DFT results

La2GdHfO5N [Cmc21]; r²SCAN; shear modulus: 52 GPa; Young modulus: 139 GPa
Ca7Mn16ZnAs16 [Cm]; r²SCAN; crystal density: 4.68 g/cm3; formation energy ΔEcp relative to the most competing phases: 24 meV/atom; cohesive energy: 3.67 eV atom⁻¹
Be2GeTe4 [I-42m]; r²SCAN+rVV10; shear modulus: 29 GPa; Young modulus: 72 GPa
TaReO6 [P21]; r²SCAN; K0: 43 GPa
Ti4GaN2(023) surface [Cmcm]; r²SCAN; surface energy σ: 2.12 J m⁻²
Cd3TeSe2 [I-4m2]; HSE06; theoretical energy band gap: 1.36 eV
LiTa4Se8 [C2/m]; r²SCAN+rVV10; net magnetic moment μ: 0.00 μB/atom
CoZr4(AsO4)6 [R-3], neutral oxygen monovacancy (V_O), under oxygen-rich conditions; r²SCAN+U; energy of formation: 2.47 eV
Tl4SeCl2 [I-42d]; r²SCAN+rVV10; net magnetic moment μ: 0.00 μB/atom
Ca4AlSi3 [Imm2]; r²SCAN; shear modulus: 39 GPa; Young modulus: 94 GPa
BaMo6O12 [I4/m]; HSE06; maximum atomic magnetic moment μ_max: 0.71 μ_B; magnetization: 0.00 T; lowest energy among non-FM spin configurations, referenced to FM: -7 meV per magnetic atom
BeAl2SiN4 [I-4], (102) surface; r²SCAN; surface energy σ: 2.59 J m⁻²
Mg2SnGeP4(100) surface [I-4]; r²SCAN (remark: on (100), next to Mg and Sn); r2SCAN E_act for H2_ads dissociation: 0.77 eV; DFT-r2SCAN reaction barrier for H2 dissociation starting from the free molecule and clean surface: 0.67 eV; r2SCAN transition-state energy for H2 dissociation: 0.67 eV
Fe4Pd7Ga [Pmmm]; r²SCAN; enthalpy of formation: -0.20 eV atom⁻¹
Bi2InTaO7 [Imma]; HSE06; enthalpy of formation: -1.80 eV atom⁻¹
Er5Pd2Cu2 [I4/mmm]; r²SCAN (remark: 4f moments left out; the magnetic order is undecided); maximum atomic magnetic moment μ_max: 0.23 μ_B; magnetization: 0.07 T; absolute spin polarisation at the Fermi level: 11 %; lowest energy among non-FM spin configurations, referenced to FM: 6 meV per magnetic atom
A15 Ta3Si; r²SCAN; V/N: 16.6 A^3/atom
La3Ga3Mo2O12 [P1]; r²SCAN; crystal density: 6.82 g/cm3; formation energy ΔEcp relative to the most competing phases: 170 meV/atom; cohesive energy: 5.83 eV atom⁻¹
Sr3Nb2O8 [R-3m]; r²SCAN; crystal density: 4.70 g/cm3; formation energy ΔEcp relative to the most competing phases: 62 meV/atom; cohesive energy: 6.29 eV atom⁻¹
Rh3PdIn4 [Im-3m], (321) surface; r²SCAN+rVV10; surface energy σ: 1.50 J m⁻²
Ca6VMo5O24 [P-1], (001) surface, on: anion; r²SCAN+U; anion-site hydrogen adsorption energy ΔE_ads: -2.75 eV
WMn2B4 [Immm]; PBEsol; K0: 320 GPa
Mo2ReIr3 [Pmma]; r²SCAN; theoretical energy band gap: 0.00 eV
CsVN2 [Fd-3m]; r²SCAN+rVV10; V/N: 17.8 A^3/atom